h-BN, C$_\text{N}$–C$_\text{B}$ pair, at the measured lattice, charge -1, spin 1/2, about C2v symmetry, nucleus: B with 3 N at 1.42 to 1.45 Å, 4.35 Å from the atom with the most spin, mean of 2 alike by r2SCAN on HSE06 geometries -> ¹¹B quadrupolar coupling constant C$_{Q}$ 3.64 MHz, Voronoi atomic spin population ρ 0.019 electrons